MoGe in P213
functional: HSE06
computed bandgap: 0.00 eV

Sc4Ru2ZnGa in #166
functional: PBEsol
atomic volume: 16.9 Å^3/atom

Hf2MnPd9 in #123, neutral Pd vacancy (site 3 of 4), 24-atom cell, chemical potentials of the pure elements
functional: HSE06
remark: doubtful: it includes the strain energy of another functional's geometry
formation energy E_f: 2.25 eV

Cd4SnSe5 in #139, (100) surface, 4.0 Å slab
functional: r2SCAN
conduction band minimum below the vacuum level: 3.86 eV

Pt2Mg3 in #12
functional: r2SCAN
average DOS within approximately ±0.4 eV of the Fermi level: 0.357 states/eV per atom

Te2SeO7, vanadium replacing Te in a sheet, on 1 of 8 sublattice sites
functional: PBEsol
ΔE_sub: -3.15 eV

HfNb5C4 in #12, (100) surface, 13.2 Å slab
functional: r2SCAN+SOC
specific surface energy: 2.26 J m⁻²

MgAlSbTe in #8
functional: PET-OMat-S+D3(BJ) (machine-learned potential)
bulk modulus: 44 GPa

Mn15FeAl16 in #225
functional: PBEsol
average DOS within approximately ±0.4 eV of the Fermi level: 0.924 states/eV per atom
spin polarization near the Fermi level: -72.11 %
maximum site-projected spin moment: 2.194 Bohr magnetons

Hf3AlCN in #164, neutral interstitial Hf, 48-atom cell, chemical potentials of the pure elements
functional: HSE06
remark: doubtful: it includes the strain energy of another functional's geometry
formation energy E_f: 2.34 eV

Rb2GeF6 in #186, Ba replacing Rb (site 1 of 2), on 1 of 8 sublattice sites
functional: PET-OMat-S+D3(BJ) (machine-learned potential)
ΔE_sub: -1.10 eV

α-cristobalite BeF2 in P41212, (001) surface, 5.0 Å film
functional: HSE12
computed bandgap: 9.83 eV

MgCuP in #186, (11-20) surface, 9.9 Å slab
functional: vdW-DF2
remark: doubtful: the cells may differ in a second way, such as a distortion that only some of them made, so their differences needn't come from the stated change
conduction band minimum below the vacuum level: 3.72 eV

Y3ZrIr8 in #8, neutral Y vacancy (next to 12 Ir, 1 Y and 3 Zr), simulation box of 36 atoms
functional: PBEsol
remark: doubtful: the average over energy may be far from the value at the Fermi level itself, and can even change the other way
average DOS within approximately ±0.4 eV of the Fermi level: 0.795 states/eV per atom

La8Ge5Te in #82, neutral La vacancy (9-fold site), simulation box of 28 atoms
functional: PBEsol
average DOS within approximately ±0.4 eV of the Fermi level: 0.630 states/eV per atom

Sr2Pt3AgSn4 in #115, neutral Ag-on-Pt antisite defect (4-fold site), simulation box of 30 atoms
functional: r2SCAN+D3(BJ)
average DOS within approximately ±0.4 eV of the Fermi level: 0.402 states/eV per atom

Nb5Bi in #65, (100) surface, 9.2 Å slab
functional: HSE06
average DOS within approximately ±0.2 eV of the Fermi level: 0.640 states/eV per atom

BaMnO3 in #160, neutral O vacancy (site 1 of 3), simulation box of 30 atoms
functional: r2SCAN
computed largest gap near E_F: 1.539 eV
computed occupied-unoccupied gap: 1.539 eV

MnSi2 in #139
functional: PBEsol
magnetocrystalline anisotropy energy density (positive for an easy axis): 0.122 MJ/m³
orbital contribution to the magnetic moment of the most magnetic element: -0.002 Bohr magnetons
Poisson's ratio (Voigt–Reuss–Hill average): 0.238

Ti5Ta3N4 in #99, Zr replacing Ti (site 1 of 5), on 1 of 20 sublattice sites
functional: PBEsol
average DOS within approximately ±0.4 eV of the Fermi level: 0.741 states/eV per atom

Y2NBi in P4/nmm
functional: PBEsol
atomic volume: 22.7 Å^3/atom

purple plague (AuAl2) in Fm-3m, Mg substituting for Al, 3.12% Mg
functional: PBEsol
remark: doubtful
average DOS within approximately ±0.4 eV of the Fermi level: 0.344 states/eV per atom

Sr2AuCu3Sn4 in P-4m2, neutral Sr vacancy, 30-atom cell, from the pure elements
functional: HSE06
remark: doubtful: it includes the strain energy of another functional's geometry
formation energy E_f: 3.40 eV

WMoTe2SSe, isolated sheet
functional: PBE0@PBE
remark: doubtful
conduction band minimum below the vacuum level: 3.17 eV